DFT results

r2SCAN gives Y12Co35PtB24 (Cmmm, no. 65) a density of 7.62 g/cm³, a decomposition energy (negative if stable) of 45 meV/atom, a cohesive energy of 5.54 eV atom⁻¹ and a N(EF) of 0.26 per eV per atom.
r2SCAN predicts that HfMnSi (P-62m, no. 189) has a density of 9.22 g/cm³, a cohesive energy of 5.50 eV atom⁻¹ and a N(EF) of 0.345 per eV per atom.
r2SCAN+rVV10 gives Ta2NF7 (C2/m, no. 12) a self-trapping energy EST of a hole of 1.28 eV and a hole polaron level above the VBM of 3.00 eV.
r2SCAN gives interstitial H in Sm3Y2Pt2Pb (I-42m) (remark: 4f moments left out) a H binding energy (one added atom) of 1.20 eV, an excess volume of the cell with one added H atom over the pristine cell of 0.0 Å3 and a Δμ_tot of the cell upon incorporation of a single H atom of 0.00 Bohr magnetons.